First-principles data

LAK on r²SCAN geometries predicts that a Ga atom (with a share of the trapped electrons; neighbours O at 1.82, 1.87 and 1.94 Å; nearest metal In at 2.57 Å; 2.69 Å from the defect) at an O vacancy holding one H (charge -1; as H on metal; the missing O was bonded to 1 In, 1 Ga and 2 Zn; nearest metals Zn at 1.9 Å, Zn at 2.1 Å, In at 2.7 Å, Ga at 2.7 Å and Zn at 3.1 Å) in amorphous InGaZnO4 (remark: such values missed their lab check; a learned potential made the glass; metals trap two of the electrons, and in HSE06 such forms are almost never as stable as charge +1; the sign means little, as η is near 1) has a C_Q (e²qQ/h) of ⁷¹Ga of -20.7 MHz and an asymmetry ηQ of the quadrupole coupling tensor of 0.87.